Simulation summary

r²SCAN predicts that SrRhSi<sub>2</sub> (P2<sub>1</sub>/m) has an interband ε2 (0.5 eV) of 19, an interband ε2 (0.75 eV) of 20, an interband ε2 (1 eV) of 19, an interband ε2 (1.25 eV) of 21, an interband ε2 (1.5 eV) of 19 and an interband ε2 (2 eV) of 16.

r²SCAN predicts that CeRhSn (P-62m) has a states at Fermi level with spin-orbit coupling of 1.40 per eV per atom.

r²SCAN+rVV10 predicts that CaAu<sub>2</sub>Bi<sub>2</sub> (P2<sub>1</sub>/m) has a colour CIELAB (L*) of 80, a colour CIELAB (a*) of 1, a colour CIELAB (b*) of 0.00 and a colour CIELAB (C*) of 1.

r²SCAN+U predicts that K<sub>3</sub>MgPu<sub>2</sub>O<sub>9</sub> (Cm) has a field gradient Vzz (Mg) of 0.148 ×10²¹ V/m², a field gradient's asymmetry (Mg) of 0.63, a quadrupole coupling size (Mg) of 0.711 MHz and a highest NQR line (Mg) of 0.200 MHz.

HSE predicts that CsBiCdCl<sub>6</sub> (P312) has a theoretical band gap of 5.1 eV.

r²SCAN+U gives ZnMnP2O7 (P-1) a net magnetic moment of 0.0 μB/atom.

r²SCAN+rVV10 predicts that BaYPdSe<sub>3</sub> (Pnma) has a states at the Fermi level of 0.20 per eV per atom.

r²SCAN predicts that Cu<sub>2</sub>InAlS<sub>4</sub> (I-4) has a distance to the next valence band of 0.00 eV.